Computed values

## Be$_2$SrP$_2$ (I4/mmm)
HSE results
magnetic moment per atom: 0.00 μB per atom

## GaZn$_4$Rb$_3$F$_{12}$ (I4mm)
r²SCAN+rVV10 results
magnetic moment per atom: 0.00 μB per atom

## TaS$_2$ (tantalum(IV) sulfide) (P6$_3$mc)
optB86b-vdW results
magnetic moment per atom: 0.00 μB per atom

## ZnCu$_2$SiO$_4$ (I-42d)
HSE results
magnetic moment per atom: 0.00 μB per atom

## IrTbSe$_3$ (Cmcm)
r²SCAN+rVV10 results
remark: 4f moments left out
magnetic moment per atom: 0.00 μB per atom

## TiMn$_2$Sr$_6$Ge$_3$O$_{18}$ (P3m1)
r²SCAN results
magnetic moment per atom: 0.00 μB per atom

## SnPd$_2$Cs (Pmmn)
r²SCAN results
magnetic moment per atom: 0.00 μB per atom

## Mo$_{16}$Ta$_2$H$_3$Te$_{24}$ (P-1)
r²SCAN results
magnetic moment per atom: 0.00 μB per atom

## TlLa6Hf10Se6S20 (C2/m)
r²SCAN results
magnetic moment per atom: 0.00 μB per atom

## SnZnLi$_2$S$_4$ (I-4)
r²SCAN+rVV10 results
magnetic moment per atom: 0.00 μB per atom

## ZnMg$_3$O$_4$ (Pm-3m)
r²SCAN+rVV10 results
magnetic moment per atom: 0.00 μB per atom

## Si2O3S (C2/m)
r²SCAN+rVV10 results
magnetic moment per atom: 0.00 μB per atom